* Zr6AlC4 [P21/m, monoclinic]: DFT (r2SCAN) cell length a 3.390 Å, lattice parameter b 17.74 Å, unit cell dimension c 5.881 Å
* Mg4MnPd5 [P4/mmm], (110) surface, 4.3 Å film: DFT (r2SCAN) (remark: not the ground state) work function φ 4.0 eV
* NbFeNiGa [F-43m, cubic]: PBEsol+DMFT largest screened d-shell local moment in the paramagnetic phase 0.922 μ_B, max. instantaneous d moment 1.883 μ_B
* LaPdNiSb2 [P4/nmm, tetragonal]: hybrid DFT (HSE06) theoretical energy gap 0.0 eV
* (010) IrGaAl4 surface [I41/amd, tetragonal], slab thickness = 10.5 Å: DFT (r2SCAN) work function φ 4.5 eV
* Hf4SeS [P-6m2], neutral O interstitial, 24-atom cell: MVS near-Fermi-level density of states (DOS, window half-width ≈ 0.4 eV) 0.393 states/eV per atom
* (101) η-trimanganese dinitride surface, slab thickness = 5.4 Å: DFT-PBEsol (remark: not the ground state; doubtful: the cells may be in different spin or electronic states, so their differences needn't come from the stated change) surface energy per unit area 1.5 J m-2
* BaHfS3 [Pnma], (001) surface, 13.8 Å film: DFT-PBEsol average nearest-neighbor distance 2.566 Å, slab thickness between the outermost nuclei 13.11 Å, separation of the closest pair of atoms 2.341 Å
* TiAl5 [Cmmm]: BEEF-vdW near-Fermi-level density of states (DOS, window half-width ≈ 0.2 eV) 0.662 states/eV per atom
* zinc-blende GaSb [F-43m], Ir substituting for Ga, 1 in 16: hybrid DFT (HSE06) theoretical largest Eg near the Fermi energy 0.247 eV, theoretical electronic gap between occupied and empty levels 0.000 eV [observed: undoped GaSb (zinc-blende, F-43m): band gap 0.68 eV (direct)]
* (101) Ba4SnF10 surface [I4/m, tetragonal], slab thickness = 10.3 Å: GAM (remark: doubtful: it includes the strain energy of another functional's geometry) surface energy per unit area 0.6 J m-2
* (11-20) In4PSb3 surface [R3m, rhombohedral], slab thickness = 6.7 Å: DFT (r2SCAN) ionization energy 5.0 eV
* BaSnO3 [I4/mcm], N substituting for O (site 2 of 2), 1 in 18: DFT-PBEsol total spin magnetic moment of the cell 1 μ_B, largest single-site spin moment (m_max) 0.512 μ_B
* (100) strontium trisulfide surface [Aea2, orthorhombic], slab thickness = 13.5 Å: rSCAN theoretical minimum direct band gap 1.411 eV
* InGa4Al3As8 [Pm, monoclinic], Hg_Al (site 1 of 3), 1-in-6 replacement: DFT-PBEsol substitution energy E_sub 1.7 eV
* BaSn2O3 [C2/c], (110) surface, 5.0 Å film: r2SCAN+D3(BJ) surface energy per unit area 0.4 J m-2
* Ti8Ru6CuAg [Fmm2, orthorhombic]: PET-OMat-S (machine-learned potential) speed of sound (shear waves, polycrystal) 3.003 km/s, Debye temperature ΘD from the average sound velocity 406.8 K
* YPd3AuB [P6/mmm, hexagonal], Hf_Y (18-fold site), 1-in-6 replacement: DFT (r2SCAN) substitution energy E_sub 1.8 eV
* CeCoC2 [Cc], (010) surface, 5.2 Å film: DFT (r2SCAN) ionization energy 3.2 eV
* Zr2WTi2C5 [R3m, rhombohedral], Ta_Zr (site 1 of 2), 1-in-8 replacement: hybrid DFT (HSE06) substitution energy E_sub -0.1 eV
* (10-11) W7Co6 surface [R-3m, rhombohedral], slab thickness = 4.1 Å: DFT (r2SCAN) near-Fermi-level density of states (DOS, window half-width ≈ 0.2 eV) 1.366 states/eV per atom
* GeSi7 [R-3m, rhombohedral], Sb_Ge, +0.8% biaxial strain in the (0001) plane (cubic {111}), 1 in 4 substituted: PBEsol+D3(BJ) (remark: doubtful: it includes the strain energy of another functional's geometry) substitution energy E_sub 0.2 eV
* manganese ditelluride [P-3m1, trigonal], ultrathin sheet, 3-layer-thick film: DFT (LDA) energy of cleavage 0.3 J m-2
* BeSnSb2 [I-42d]: hybrid DFT (HSE06) theoretical minimum direct band gap 0.820 eV
* ScMnRuSi2 [I-4m2], neutral Mn-on-Sc antisite, 25-atom cell, from the pure elements: DFT-PBEsol formation energy 3.3 eV
* Mg5ZnGa2 [P63/mmc, hexagonal]: DFT (r2SCAN) near-Fermi-level density of states (DOS, window half-width ≈ 0.4 eV) 0.250 states/eV per atom
* 15R-zinc(II) sulfide [R3m, rhombohedral], Nb_Zn (site 4 of 5), Nb doping level: 6.67%: DFT (r2SCAN) cell length a 3.839 Å, unit cell dimension c 46.84 Å, average distance from the impurity site to the 4 nearest atoms 2.483 Å, relative variation of the volume per atom 1.417 %
* In4GeS3 [I4/mmm, tetragonal]: PET-MAD-S 1.6 (machine-learned potential) heat of formation -0.5 eV per atom
* SrAuSn2 [Cmcm, orthorhombic]: v2-sregTM (remark: doubtful) near-Fermi-level density of states (DOS, window half-width ≈ 0.2 eV) 0.316 states/eV per atom
* Sc5P4O [I4, tetragonal], vanadium-for-Sc substitution (13-fold site), 1-in-15 replacement: PBEsol+SOC near-Fermi-level density of states (DOS, window half-width ≈ 0.4 eV) 0.273 states/eV per atom, total spin magnetic moment of the cell 2.255 μ_B, largest single-site spin moment (m_max) 1.827 μ_B, maximum absolute m_orb over all atomic sites 0.023 μ_B
* Ta2MoS5Se, neutral Ta vacancy in a sheet, 36-atom cell: DFT (r2SCAN) distance between the outermost atomic planes 3.334 Å, average displacement of first-nearest-neighbor atoms away from the defect site 0.026 Å, maximum atomic displacement in the host lattice 0.113 Å
* (10-10) AuBi surface [P63/mmc, hexagonal], slab thickness = 15.9 Å: HSEsol theoretical energy gap 0.0 eV